r²SCAN gives the magnesium scandium zirconium nitride MgSc2ZrN4 (I-42m) a harmonic mean of the directional hole effective masses of 1.849 mₑ.

N12-SX gives the cesium sodium arsenide Cs3Na3As2 (R-3m) (remark: doubtful) a harmonic mean of the directional hole effective masses of 1.628 mₑ.

r²SCAN+D4 gives CsK2AsO4 (I-42m) (remark: doubtful) a harmonic mean of the directional hole effective masses of 3.528 mₑ.

AM05 predicts that Cd4Zn2STe5 (P3m1) (remark: doubtful: the gap is so narrow that the bands may be inverted) has a harmonic mean of the directional hole effective masses of 0.158 mₑ.

TASK gives SrBiSe3 (C2/m) a harmonic mean of the directional hole effective masses of 0.266 mₑ.

GGA-PBEsol predicts that the sodium silver platinum bromide NaAgPtBr6 (P312) (remark: doubtful) has a harmonic mean of the directional hole effective masses of 1.478 mₑ.

r²SCAN gives the magnesium aluminum niobium oxide Mg2AlNbO6 (Fm-3m) (remark: doubtful) a harmonic mean of the directional hole effective masses of 1.380 mₑ.

DFT-LDA gives InGaAl2SbAs3 (Cm) (remark: doubtful: the gap is so narrow that the bands may be inverted) a harmonic mean of the directional hole effective masses of 0.083 mₑ.

GGA-PBEsol predicts that HgPb2Cl4 (C2/m) has a harmonic mean of the directional hole effective masses of 0.480 mₑ, a GH of 4.46 GPa, a VRH Young's modulus of 11.62 GPa, a νH of 0.303 and an isotropic aggregate VP of 1.740 km/s.

HISS gives the manganese hafnium fluoride MnHfF6 (P-1) (remark: doubtful) a harmonic mean of the directional hole effective masses of 1.629 mₑ, a maximum zone-centre vibrational frequency of the computational cell of 662.8 cm-1 and a highest spin moment of any atom of 4.504 μ_B.

r²SCAN+SOC gives the sodium tin hydride Na2SnH6 (Fm-3m) a harmonic mean of the directional hole effective masses of 0.678 mₑ.

GGA-PBEsol gives Sb2ZrO5 (Cmc21) (remark: doubtful: two programs disagree under PBEsol) a harmonic mean of the directional hole effective masses of 1.404 mₑ.

GGA-PBEsol gives Pb8S3Se4Te (R3m) (remark: doubtful: the gap is so narrow that the bands may be inverted) a harmonic mean of the directional hole effective masses of 0.099 mₑ.

r²SCAN gives BaSr2Zn3O6 (C2) (remark: doubtful) a harmonic mean of the directional hole effective masses of 2.407 mₑ.

r²SCAN predicts that Ga2AlB2As5 (R3m) has a harmonic mean of the directional hole effective masses of 0.188 mₑ.

r²SCAN+D3(BJ) gives ZrVI6 (P-31m) (remark: not the ground state) a harmonic mean of the directional hole effective masses of 1.465 mₑ and a highest spin moment of any atom of 2.647 μ_B.

r²SCAN+D3(BJ) predicts that the gold aluminum sulfide AuAlS2 (P42/m) has a harmonic mean of the directional hole effective masses of 0.759 mₑ and a relative energy E_rel (reference: R-3m structure) of 118.5 meV/atom.

GGA-PBEsol predicts that Fr2Ag3I2Br3 (C2/m) (remark: doubtful) has a harmonic mean of the directional hole effective masses of 1.846 mₑ.

r²SCAN gives Cu3YAl2O6 (C2/m) (remark: doubtful) a harmonic mean of the directional hole effective masses of 2.530 mₑ.

GGA-PBEsol gives BSiPN4 (R3) a harmonic mean of the directional hole effective masses of 1.144 mₑ, a GH of 87.03 GPa, a VRH Young's modulus of 229.8 GPa, a second-order elastic constant C11 of 444.8 GPa and a second-order elastic constant C12 of 121.4 GPa.

mTASK gives Al2B2P3Sb (R3m) a harmonic mean of the directional hole effective masses of 0.271 mₑ.

GGA-PBEsol predicts that Cd2Zn3SSe4 (R3m) has a harmonic mean of the directional hole effective masses of 0.268 mₑ, a GH of 22.50 GPa, a VRH Young's modulus of 60.06 GPa, a second-order elastic constant C11 of 94.68 GPa and a second-order elastic constant C12 of 43.89 GPa.

PBEsol+U gives Mg2CdZnTeSe3 (Pmm2) (remark: doubtful) a harmonic mean of the directional hole effective masses of 0.339 mₑ.

DFT-LDA gives the strontium lead oxide SrPbO3 (R-3) (remark: doubtful) a harmonic mean of the directional hole effective masses of 2.105 mₑ.

OFR2 predicts that Sn2PtSeS5 (Cm) (remark: doubtful) has a harmonic mean of the directional hole effective masses of 1.227 mₑ.

DFT-LDA predicts that Sr5Se4Te (I4/m) has a harmonic mean of the directional hole effective masses of 0.389 mₑ.

GGA-PBEsol gives ScSeF (P4/nmm) a harmonic mean of the directional hole effective masses of 0.430 mₑ, a GH of 56.85 GPa, a VRH Young's modulus of 145.9 GPa, a second-order elastic constant C11 of 179.9 GPa and a second-order elastic constant C12 of 91.12 GPa.

r²SCAN predicts that Cs2MoOCl5 (I4mm) has a harmonic mean of the directional hole effective masses of 2.909 mₑ and a highest spin moment of any atom of 0.481 μ_B.

HLE17 predicts that Al2S2Se (C2/m) has a harmonic mean of the directional hole effective masses of 0.779 mₑ.

rev-vdW-DF2 predicts that Al2SeS (R3m) has a harmonic mean of the directional hole effective masses of 0.505 mₑ, a GH of 19.50 GPa, a VRH Young's modulus of 48.64 GPa, a second-order elastic constant C11 of 100.5 GPa and a second-order elastic constant C12 of 26.64 GPa.

r²SCAN predicts that InGaSSe (Pmn21) (remark: doubtful: it relaxed to a cell whose proportions differ from the given one's by over 8%) has a harmonic mean of the directional hole effective masses of 0.696 mₑ, a GH of 18.57 GPa, a VRH Young's modulus of 44.34 GPa, a νH of 0.194, an isotropic aggregate VP of 3.147 km/s and a speed of sound (shear waves, polycrystal) of 1.939 km/s.

DFT-LDA predicts that KGaPH (P3m1) has a harmonic mean of the directional hole effective masses of 0.494 mₑ, a GH of 28.43 GPa, a VRH Young's modulus of 69.70 GPa, a second-order elastic constant C11 of 116.6 GPa and a second-order elastic constant C12 of 31.65 GPa.